DFT results

InAlPAs [#156], Ge-for-P substitution, 1 out of 9 by DFT-PBE => lattice parameter along the a axis 4.101 Å, c-axis length 6.853 Å, average distance from the dopant site to its 4 nearest neighbors 2.514 Å, ΔV_atom/V_atom 0.534 %